With DFT-PBE, we obtain for rhombohedral Hf3N2 (R3m, rhombohedral) (ε_biax = +1.6% in the (10-10) plane, all other strains zero) an average nearest-neighbor distance ⟨dNN⟩ of 2.259 Å, a d_min(N–first shell) of 2.236 Å and a longest N–X distance (X = first-shell neighbor) of 2.351 Å. Calculations on rhombohedral Ag2BiPO6 (R3, rhombohedral) (-1.2% strain applied along the [0001] axis) with DFT (LDA) yield an average lateral strain of 0.455 %. Calculations on SnGe3SSe3 (Pm) (at 4 GPa) with GW (G0W0 from PBE) yield a theoretical Eg^dir of 0.978 eV. Calculations on wurtzite zinc sulphide ((0001) plane strained biaxially by +2%) with DFT-PBE yield a strain along the (0001) plane normal of -1.116 %. Calculations on orthorhombic Ge3Si (Pmn21, orthorhombic) (-0.75% strain applied along the [001] axis) with DFT-HSE06 yield a theoretical Eg^dir of 0.772 eV. Calculations on SrPbTi2O6 (P4/mmm) with optB88-vdW (remark: doubtful) yield a directional harmonic mean hole mass ⟨1/mh*⟩⁻¹ of 1.473 mₑ. Calculations on orthorhombic AsGaAlP3 (Imm2, orthorhombic) (in the InGaAlP3 lattice) with DFT-PBE yield an average nearest-neighbor distance ⟨dNN⟩ of 2.423 Å and an average distance from the As site to its 4 nearest neighbors of 2.538 Å. With DFT-PBE, we obtain for Sr2TiBiO6 (P4/mmm) a heat of formation of -2.37 eV/atom.